Computed values

RPBE ΔSCF on r2SCAN+rVV10 geometries predicts that a surface Ru atom (bonded to 6 Al and 4 Ru, and to F of the adsorbate; level with the adsorbate-free surface's top heavy atom; one of 4 alike) beside reacted NF3 (split into N (on Al and Ru) and 3 × F (on Al and Ru)) on bare RuAl(110) (coverage 1.00 per nm²) (remark: its lab check passed, but had no case like this; its calibration, in a metal, may not carry over; other products may be lower) has a Ru 3d5/2 core-level binding energy relative to E_F (calibrated against one experimental peak) of 278.51 eV.
PBEsol ΔSCF on r2SCAN+rVV10 geometries gives a surface Ru atom (bonded to 9 Ru, and to N of the adsorbate; 0.1 Å above the adsorbate-free surface's top heavy atom) beside intact adsorbed HNMe2 on clean Ru(0001) (adsorbed at a surface density of 0.99 × 10¹⁴ per cm²) (remark: its lab check passed, but had no case like this) a Ru 3d5/2 core-level binding energy relative to E_F (calibrated against one experimental peak) of 279.86 eV and an E_B(Ru 3d5/2) − E_B(substrate Ru 3d5/2) of -0.14 eV.